Simulation summary

MoP2O7 (#5) was studied in Boltzmann equation in r2SCAN+U (remark: without scattering by spins), where its r2SCAN+U Boltzmann-transport phonon thermal conductivity anisotropy factor (highest/lowest direction) at T = 300 K equals 2.51, its smallest principal value of the lattice thermal conductivity tensor at 300 K from the Boltzmann transport equation with r²SCAN+U equals 4.43 W m-1 K-1 and its average lattice thermal conductivity at 300 K (r2SCAN+U) equals 7.90 W m-1 K-1.
Within Boltzmann equation in r2SCAN+U, FeCo2O4 (#74) (remark: without scattering by spins) is found to have a r2SCAN+U Boltzmann-transport phonon thermal conductivity anisotropy factor (highest/lowest direction) at T = 300 K of 1.05, a smallest principal value of the lattice thermal conductivity tensor at 300 K from the Boltzmann transport equation with r²SCAN+U of 31.10 W m-1 K-1 and an average lattice thermal conductivity at 300 K (r2SCAN+U) of 31.71 W m-1 K-1.